We ran r2SCAN on an Au/Si(111) Schottky contact and found that its interface energy is 0.468 J/m².

When a Zn/AlGaSb2(110) Schottky contact is calculated with r2SCAN, the interface energy is 0.679 J/m².

We ran r2SCAN on a Rh/GaP(110) Schottky contact and found that its interface energy is -0.725 J/m².

We ran r2SCAN on a Zr5Si3/InP(001) Schottky contact and found that its interface energy is -0.381 J/m².

When a BaSi/Si(001) Schottky contact is calculated with r2SCAN, the interface energy is 0.477 J/m².

We ran r2SCAN on a Ti5Si3/Ga2AsSb(001) Schottky contact and found that its interface energy is 0.485 J/m².

We ran r2SCAN on a Mg/InP(110) Schottky contact and found that its interface energy is -0.480 J/m².

When an ErSi/SiGe(110) Schottky contact is calculated with r2SCAN, the interface energy is 0.936 J/m².

When a Ta5Si3/Si(111) Schottky contact is calculated with r2SCAN, the interface energy is 1.37 J/m².

When a Hf3Si2/ZnTe(110) Schottky contact is calculated with r2SCAN, the interface energy is 1.05 J/m².

When a HfB2/AlGaAs2(110) Schottky contact is calculated with r2SCAN, the interface energy is 1.76 J/m².

We ran r2SCAN on a Cd/Ge(001) Schottky contact and found that its interface energy is 0.640 J/m².